First-principles data

r2SCAN+rVV10 run on Mo(110) with 3.6 F per nm² on its terrace, etch step *MoO2 + *F → MoO2F(g) (the Mo is an adatom, and takes F from the terrace), 1.12 nm² cell (remark: not checked against measurements) finished: reaction energy with the adsorbed products as the final state = 0.83 eV, ΔE_r to the lowest-energy adsorbed product found = 0.16 eV
HSE06 run on Re_W in free-standing monolayer 2H-WSe₂ under 2% biaxial compressive strain (remark: such sites, shapes and spins missed their lab check) finished: total spin magnetization for charge state -1 = 0.0 Bohr magnetons, separation between the Re atom and its closest neighbour, Se, for q = -1 = 2.44 Å, Q_B(Re) at q = -1 = 0.61 e
B2GP-PLYP-D3(BJ)//ωB97X-D3(BJ) run on electron-induced heterolytic cleavage ReO₂F → ReOF⁺ + O⁻ in the gas phase (remark: not checked against measurements) finished: thermodynamic threshold energy at 0 K = 14.99 eV
r2SCAN-D4//ωB97X-D3(BJ) run on gas-phase dissociative electron attachment e⁻ + TiCp2 → TiCp + Cp⁻ (remark: not checked against measurements; a ground state's spin is unsure) finished: thermodynamic threshold energy at 0 K = 2.99 eV
optB88-vdW//rev-vdW-DF2 run on MoOBr4 adsorbed on Si-terminated Mo3Si(110) (remark: the same calculation in rev-vdW-DF2 missed its lab check) finished: adsorbate binding energy (negative = attractive) = -3.80 eV, formation energy (reference phases: Mo(s), HBr(g), H₂O(g), H₂(g)) = -5.21 eV
PBE0-D3(BJ) run on gaseous Ga(OH)2 finished: Ga-O bond distance, center to ligand = 1.790 Å, intrinsic atomic orbital partial charge on the central gallium = 0.83 e, central-atom Ga charge from Bader charge analysis = 1.21 e
HSE06 on r2SCAN geometries run on non-crystalline InGaZnO₄, O atom (bonded to 2 In, 1 Ga and 1 Zn; 3.35 Å from the defect) at an O vacancy (charge +2; the missing O was bonded to 1 In, 1 Ga and 1 Zn; nearest metals Ga at 2.3 Å, In at 2.5 Å, Zn at 2.7 Å, Ga at 2.7 Å and Ga at 3.2 Å) (remark: such values missed their lab check; a learned potential made the glass) finished: ¹⁷O NMR quadrupolar coupling parameter C_Q = 2.24 MHz
DD-r2SCAN run on m-zirconium oxide, Re_Zr, net spin 1 μB at charge +2 and 2 μB at charge +1 finished: (2+/+) charge transition level above the VBM = 2.22 eV, (2+/+) charge transition level below the CBM = 3.79 eV
LAK + defect scattering theory run on CaSi [Cmcm], interstitial C (remark: not checked against measurements) finished: orientationally averaged specific residual resistivity (dilute limit) = 74.2 μΩ cm per at.%
transition-state theory on ωB97M-V//r2SCAN+rVV10 run on OH-terminated amorphous SiO₂ (4.1 OH nm⁻²), tetrakis(dimethylamido)hafnium adsorbed on a full inhibitor layer of butyl(dimethylamino)dimethylsilane (bound by SiMe2(nBu)(NMe2) + H* → SiC6H15* + C2H7N; 2.1 per nm²), less one molecule per cell,, 1.45 nm² cell, gas at 10 Pa (remark: not checked against measurements; one patch of a glass that a learned potential made; the slab has a lower form; with estimated vibrations) finished: log10 of the fractional coverage of physisorbed or chemisorbed intact molecules in equilibrium with the gas at 250 °C, not counting reactions = -5.0
r2SCAN-D4/SMD//B3LYP-D4 run on neutral Si–N hydrolysis of SiF₃-NHSiH₃ (Si3N4 cluster model) in water, 3 further explicit waters, in pure water, associative path (remark: this method missed its lab check; the change with temperature is unreliable; ωB97M-V's Si-N barriers are far below those from measured etch rates) finished: log10 k (Eyring, per bond, k in s⁻¹, 80 °C, pure water) = 8.1, log10 k (Eyring, per bond, k in s⁻¹, 160 °C, pure water) = 7.6
HSE06 run on orthorhombic hafnium dioxide [Pca2₁, No. 29], N_O, charge 0, spin 1/2, on the O site with 3 Hf at a mean 2.10 Å, about C1 symmetry, nucleus: O with 3 Hf at 2.04 to 2.16 Å, 2.67 Å from the atom with the most spin (remark: the electron may be partly the host's own) finished: l = 1 component of the spin population in the atom's PAW sphere = 0.036 electrons
HSE06 ΔSCF on r2SCAN geometries run on 4H-silicon carbide, N_C-P_Si complex, 4H polytype, charge 0, on the C site with 4 Si at 1.88 to 1.90 Å and the Si site with 4 C at 1.88 to 1.89 Å, atom: P with 3 C at 1.80 to 1.81 Å and 3 Si at 2.50 to 2.52 Å, part of the defect (remark: such values missed their lab check, which had only other elements) finished: P 2p BE shift referenced to the phosphorus-on-silicon defect with charge +1 = -2.25 eV
LDA on PBEsol geometries run on cubic nickel monoaluminide [Pm3̄m, No. 221], randomly distributed N interstitials, 6.1 per 100 lattice sites finished: electronic density of states at the Fermi energy, N(E_F) = 0.37 states/(eV atom)
RPBE//rev-vdW-DF2 run on cyclo[CCHCHCHCH] adsorbed on Ir(111) (remark: the same calculation in rev-vdW-DF2 missed its lab check) finished: E_form using CH₄ gas and H₂ gas as references = 6.67 eV
r2SCAN with spin–orbit coupling + Boltzmann transport with a constant mean free path run on rock-salt YSb [Fm-3m], r2SCAN structure (remark: not checked against measurements; without dispersion, so weakly bound layers or chains may lie too far apart) finished: transverse ordinary magnetoresistance Δρ/ρ_0 (three-axis mean, B × mean free path = 100 T·nm) = 1.5 %, transverse ordinary magnetoresistance Δρ/ρ_0 (three-axis mean, B × mean free path = 1000 T·nm) = 87 %, relative resistivity change from orbital motion in a longitudinal magnetic field, averaged over three axes at Bℓ = 100 T nm = 0.061 %, relative resistivity change from orbital motion in a longitudinal magnetic field, averaged over three axes at Bℓ = 1000 T nm = 1.3 %